We ran PBEsol on Sc6Ru7Al16 (Fm-3m, No. 225) and found that its net magnetic moment μ is 0.00 μB per atom. We ran r²SCAN on Sr3Cd4Sn4 (Immm, No. 71) and found that its computed bandgap energy is 0.00 eV. When RbNbSBr4 (C2, No. 5) is calculated with r²SCAN, the volume is 32.9 Å3/atom. We ran r²SCAN on a neutral Hg-site vacancy (V_Hg) in Hg3BeS4 (I-42m, No. 121) (Hg-rich chemical potentials) and found that its E_form is 2.16 eV. We ran r²SCAN on Sc5Co (C2/m, No. 12) and found that its net magnetic moment μ is 0.15 μB per atom. We ran HSE06 on α-gallium(III) arsenate and found that its enthalpy of formation is -1.58 eV per atom. Measurements on it find a formation enthalpy of -240.6 kcal/mol (298 K). We ran r²SCAN+rVV10 on a neutral Se-site vacancy (V_Se) in ordered CdTe0.2Se0.8 (P3m1, No. 156) and found that its change in total cell magnetization due to one vacancy is 0.00 μB. When rhombohedral tetraboron carbide is calculated with HSE06, the computed minimum vertical gap between the valence and conduction bands is 2.55 eV. When it is measured, the band gap is 2.09 eV (optical measurements).